Within LDA, Ti2S3O (space group Amm2) (+1.6% uniaxial strain along [010], other dimensions held) is found to have a total DOS at the Fermi energy of 0.074 states/eV per atom and a longitudinal stress in uniaxial tension (+) or compression (−) of 3.955 GPa.

MnFePtNi5 (space group P4/mmm) was studied in MACE-MPA-0 (machine-learned potential), where its lowest zone-center optical phonon frequency (negative if imaginary) equals 114.5 cm^-1.

ordered SnPtS0.5Se3.5 (space group P3m1) was studied in rev-vdW-DF2, where its near-Fermi-level density of states (DOS, window half-width ≈ 0.4 eV) equals 0.175 states/eV per atom.

FHK2 (space group P4/mmm) (+1% biaxial strain in the (110) plane) was studied in GW (G0W0 from PBE), where its calculated minimum direct band gap equals 7.221 eV.